Simulation summary

Compound	Symmetry	Case	Method	Remark	Result
CoNi$_{3}$Cu$_{3}$	Cm	-	r2SCAN	-	mean density of states in a window of roughly ±0.4 eV centred on E$_{F}$ 0.808 states/eV per atom; spin polarization near the Fermi level -62.37 %; largest on-site spin moment 1.911 μB
Nb3WMo2	Cm	-	HSE06	-	theoretical VBM–CBM gap 0.0 eV
Fe$_{2}$RhPd	P4/mmm	point defect Li$_{\mathrm{Pd}}$, 1/8 substitution	HSE06	doubtful: it includes the strain energy of another functional's geometry	substitution energy E$_{sub}$ 1.2 eV
(100)-oriented orthorhombic lanthanum yttrium oxide surface	Pnma	9.1 Å thin film	HSE06	-	specific surface energy 1.0 J m⁻²
Y3Ru2Zn	P4/mmm	(110) surface, 7.2 Å film	r2SCAN	-	mean nearest-neighbour (NN) spacing 2.876 Å; film thickness measured between the outermost atomic centers 4.940 Å; shortest interatomic contact 2.741 Å
magnesium tin nitride (MgSnN$_{2}$)	Pna2$_{1}$	(100) surface plane, 5.9 Å thin film	PBEsol	-	specific surface energy 1.6 J m⁻²
(110)-oriented RhAu$_{2}$Zn$_{3}$ surface	P4/mmm	4.3 Å thin film	r2SCAN	-	specific surface energy 1.2 J m⁻²
NbW$_{3}$S$_{6}$Te$_{2}$	Cm	neutral point defect v$_{\mathrm{S}}$ (site 3 of 6), 24-atom simulation cell, with respect to the elemental phases	HSE06+D3(BJ)	doubtful: it includes the strain energy of another functional's geometry	ΔE$_{f}$ 3.5 eV
(010)-oriented CuAlSeTe surface	Cc	8.2 Å thin film	r2SCAN	-	valence band maximum below the vacuum level 5.3 eV
(101)-oriented MnFe$_{2}$Ni$_{3}$ surface	P4/mmm	9.5 Å thin film	MEAM (force field)	-	specific surface energy 2.0 J m⁻²
(11$\bar{2}$0)-oriented La$_{6}$RhCo surface	R$\bar{3}$	10.1 Å thin film	PBEsol	-	theoretical VBM–CBM gap 0.0 eV
(110)-oriented Co$_{2}$AlSi surface	Fm$\bar{3}$m	7.9 Å thin film	LDA	-	mean density of states in a window of roughly ±0.2 eV centred on E$_{F}$ 0.535 states/eV per atom; largest on-site spin moment 0.000 μB